the formation of 2 H* from surface-bound H2 on the (111) facet of Rh with an adlayer of 2.5 acetylacetonate ligands per nm² (1.57 nm² cell, acac: acetylacetonate) was studied in harmonic transition-state theory on r2SCAN+rVV10//rev-vdW-DF2 (remark: the same calculation in rev-vdW-DF2 missed its lab check on clean surfaces' barriers; the slab's lower magnetic state isn't used), where its log10 of the forward rate constant in s⁻¹ (200 °C) equals 13.0, its log10 of the forward rate constant in s⁻¹ (300 °C) equals 13.1, its log10 of the forward rate constant in s⁻¹ (400 °C) equals 13.1, its log10 of the backward rate constant in s⁻¹ (300 °C, per site at unit coverages) equals 11.6 and its log10 of the reaction probability per collision from the gas (300 °C, if the layer doesn't block it) equals 0.0.
The etch step (*Ge)2SiCl2 + HCl(g) → (*Ge)SiCl3 + *GeH (HCl breaking the Si-Ge back bond; once the site has reacted with 1 Cl2) on Cl-covered Si0.5Ge0.5(100) surface (2×1, 1 Cl on each dimer atom) (1.22 nm² slab cell, reaction at the Si with starting bonds of 2.03 and 2.09 Å to Cl and 2.37 and 2.43 Å to Ge, of which the 2.37 Å one is cleaved) was studied in HSE06-D3(BJ)//r2SCAN+rVV10 with a ωB97M-V cluster correction (remark: r2SCAN+rVV10 missed its lab check on barriers; a lower path may exist; includes the strain of a crowded layer; one random arrangement of the alloy; other bonds change too), where its activation barrier (from the adsorbed state) equals 2.02 eV, its transition-state energy (relative to the separated reactants) equals 1.85 eV, its reverse barrier equals 1.74 eV and its overall barrier (largest rise from any state to a later one) equals 2.02 eV.
Within r²SCAN, In on Cu's site in Cu2O [Pn-3m] is found to have a Bader charge of the In atom (defect charge +2) of 1.17 e, a Bader charge of the In atom (defect charge +1) of 0.92 e and a Bader charge of the In atom (defect charge 0) of 0.70 e.
The (10-11) coherent twin boundary in hexagonal Hf [P6_3/mmc] was studied in r²SCAN (remark: rough), where its expansion normal to the fault equals 0.09 Å.
Within HSE06 ΔSCF on r2SCAN+rVV10 geometries, a Cl atom (bonded to Ti of the surface) of the adsorbed product of the step HfCl4 → HfCl3* + Cl* on clean rutile TiO2(110) (areal coverage of 0.87 per square nanometer) (remark: not checked against measurements; the product may have lower forms) is found to have a core-level Cl 2p3/2 binding-energy shift (relative to Cl bonded to Hf in gaseous HfCl4) of -2.14 eV.
Within r²SCAN, m-phase HfO2 (P21/c), Si dopant at 3.12% of cation sites, non-charge-compensated O vacancies at 3.12% of O sites (fully relaxed, single Hf31SiO62 SQS) (remark: not checked against measurements) is found to have a shortest edge of the pseudocubic cell of 5.129 Å, a middle edge of the pseudocubic cell of 5.152 Å and a longest edge of the pseudocubic cell of 5.310 Å.
An O atom (neighbours In at 2.08 Å (which has 4 O), In at 2.19 Å (4 O), In at 2.24 Å (5 O), In at 2.29 Å (7 O); 2.55 Å from the defect) at an O vacancy (charge 0; the missing O was bonded to 3 In; nearest metals In at 1.8 Å, In at 1.8 Å, In at 2.5 Å, In at 3.4 Å and In at 3.7 Å) in amorphous In2O3 (spectrum broadened by 1 eV, photon energies calibrated using the experimental ZnO peak) was studied in r2SCAN with a full core hole (remark: such values missed their lab check; a learned potential made the glass), where its onset of the O K-edge absorption (where the cross-section reaches 0.25 Mb) equals 531.00 eV, its centroid of the O K-edge absorption (over 528 to 548 eV) equals 538.27 eV, its peak energy of the O K-edge absorption (1st of 3 peaks) equals 533.6 eV, its peak energy of the O K-edge absorption (2nd of 3 peaks) equals 540.8 eV and its peak energy of the O K-edge absorption (3rd of 3 peaks) equals 544.1 eV.
Within PBEsol, antipolar orthorhombic Pbca Hf0.5Zr0.5O2 with a gadolinium cation fraction of 6.25% and a compensating oxygen-vacancy concentration of 1.56% of O sites (polar-phase (111) in-plane lattice, ε∥ = -2%, this phase in its lowest-energy epitaxial orientation, single quasirandom Hf15Zr15Gd2O63 supercell) (remark: not checked against measurements) is found to have a shortest edge of the pseudocubic cell of 4.992 Å, a middle edge of the pseudocubic cell of 5.054 Å and a longest edge of the pseudocubic cell of 5.212 Å.
Within HSE06-D3(BJ)//r2SCAN+rVV10, the reaction Mg(py)* + pyridine(g) → Mg(py)2* (py = pyridine) at a top Mg atom (originally bonded to 5 Cl) on MgCl2(10-14) (1.56 nm² cell) (remark: not checked against measurements; a state may be metastable) is found to have a reaction energy of the ligand's uptake of -0.26 eV.
Within LDA, magnesium-doped tetragonal Hf0.5Zr0.5O2 (space group P42/nmc) with Mg on 6.25% of its cation sites and compensating vacancies on 3.12% of its O sites (fully relaxed, single Hf15Zr15Mg2O62 SQS) (remark: not checked against measurements) is found to have a mean optical permittivity of 5.22.
Within r2SCAN+rVV10, HfCl4 adsorbed on a full inhibitor layer of 1,2-ethanedithiol (bound by ethanedithiol → C2H4* + 2 S* + H2; 2.0 per nm²) on bare W(110) (1.48 nm² cell) (remark: not checked against measurements; the inhibitors move aside, over an unknown barrier) is found to have a molecular adsorption energy (negative if bound) of -1.15 eV.
Within ωB97M-V//ωB97X-D3(BJ), the gas-phase ion-pair formation e⁻ + InH2(SMe) → InH(SMe)⁺ + H⁻ + e⁻ (remark: not checked against measurements) is found to have a thermochemical threshold energy at 0 K of 8.94 eV.